Computed values

With DFT (r2SCAN), we obtain for WAl2 [Fm-3m] a volume per atom of 18.8 Å^3/atom.
Calculations on SrAl2NbO6 (strontium aluminum niobium oxide) [#121] with DFT (r2SCAN) yield a volume per atom of 10.0 Å^3/atom.
Calculations on melilite-type Ba2Ge2O7Zn with PET-MAD-S 1.6 (machine-learned potential) yield a volume per atom of 16.2 Å^3/atom.
Calculations on SrTi2HfO6 (strontium titanium hafnium oxide) [#123] with DFT-PBEsol yield a volume per atom of 11.3 Å^3/atom.
Calculations on ZrTiTaN3 (zirconium titanium tantalum nitride) [#156] with PET-MAD-S 1.6 (machine-learned potential) yield a volume per atom of 10.8 Å^3/atom.
Calculations on Li2Ni5Ga3 [Cmcm] with DFT-PBE yield a volume per atom of 12.9 Å^3/atom.
With DFT (r2SCAN), we obtain for Zr3TiO6S2 [Pm] a volume per atom of 14.4 Å^3/atom.
Calculations on intermetallic PdNi3 [#123] with DFT-PBE yield a volume per atom of 12.1 Å^3/atom.